TbNi2Ir3 in P6/mmm, (20-21) surface, no spin; r2SCAN; surface formation energy 2.3 J/m²